{"formula": "Co₆TiSc", "sg": "Fm3̄m, cubic", "xc": "r²SCAN", "volume [Å³ per atom]": 12.2}
{"formula": "BeNO₃F", "sg": "I2₁2₁2₁, orthorhombic", "xc": "r2SCAN+rVV10", "volume [Å³ per atom]": 15.2}
{"formula": "CoSi", "sg": "Pnma", "xc": "r²SCAN", "volume [Å³ per atom]": 11.5}
{"formula": "W₂S₅", "sg": "P3m1, trigonal", "xc": "r2SCAN+rVV10", "volume [Å³ per atom]": 18.7}
{"formula": "MgGe₂Se₅", "sg": "Cmcm, orthorhombic", "xc": "r2SCAN+rVV10", "volume [Å³ per atom]": 26.7}
{"formula": "Y₃SbO₆", "sg": "I2₁3, cubic", "xc": "r²SCAN", "volume [Å³ per atom]": 15.2}
{"formula": "SrSiF₆", "sg": "R3̄m, rhombohedral", "xc": "PBE0", "volume [Å³ per atom]": 11.9}
{"formula": "InCoV₄CaSi", "sg": "Pmm2, orthorhombic", "xc": "r²SCAN", "volume [Å³ per atom]": 17.0}
{"formula": "InC₂", "sg": "P2₁/m, monoclinic", "xc": "r2SCAN+rVV10", "volume [Å³ per atom]": 16.9}
{"formula": "Nb2SiO7", "sg": "F222", "xc": "r2SCAN+rVV10", "volume [Å³ per atom]": 14.3}
{"formula": "SrYSnSb3", "sg": "P-3m1", "xc": "r²SCAN", "volume [Å³ per atom]": 31.9}
{"formula": "CoGe₇", "sg": "P3̄m1, trigonal", "xc": "r²SCAN", "volume [Å³ per atom]": 19.6}
{"formula": "SF₄", "sg": "P4̄2₁m, tetragonal", "case": "non-spin-polarized", "xc": "r2SCAN+rVV10", "volume [Å³ per atom]": 15.0}
{"formula": "MnSr₂OS₃", "sg": "P1, triclinic", "xc": "r²SCAN", "volume [Å³ per atom]": 22.9}
{"formula": "B₃NO₆", "sg": "P1, triclinic", "xc": "r²SCAN", "volume [Å³ per atom]": 13.5}
{"formula": "MoMgF₈", "sg": "P4̄2₁m, tetragonal", "xc": "r2SCAN+rVV10", "volume [Å³ per atom]": 12.6}
{"formula": "HfNi₂O₅", "sg": "Pbam, orthorhombic", "xc": "HSE06", "volume [Å³ per atom]": 9.7}
{"formula": "Fe₂LuGeC", "sg": "Cmcm, orthorhombic", "xc": "r²SCAN", "volume [Å³ per atom]": 13.7}
{"formula": "GaNi₃As₃", "sg": "Cm, monoclinic", "xc": "r2SCAN+rVV10", "volume [Å³ per atom]": 14.3}
{"formula": "CuFeSeS", "sg": "I212121", "xc": "r2SCAN+rVV10", "volume [Å³ per atom]": 19.2}
{"formula": "Cu₄BiO₄", "sg": "P4/mmm, tetragonal", "xc": "r2SCAN+rVV10", "volume [Å³ per atom]": 11.9}
{"formula": "Al₄RhLaSi₂", "sg": "I4mm, tetragonal", "xc": "r²SCAN", "volume [Å³ per atom]": 18.3}
{"formula": "ScAlNb2Te6", "sg": "P-3m1", "xc": "HSE06+D3", "volume [Å³ per atom]": 26.6}
{"formula": "Pd₃S₈", "sg": "R3̄, rhombohedral", "xc": "r²SCAN", "volume [Å³ per atom]": 18.3}